Calculated properties

| crystal | symmetry | system | functional | remark | workfunction [eV] |
|---|---|---|---|---|---|
| Co6 Ni1 Pd1(11-20) slab | P3m1, No. 156 | 3.8 Å slab | HSE06 | doubtful: the run may have ended in a false, metastable or unconverged electronic or spin state | 4.1 |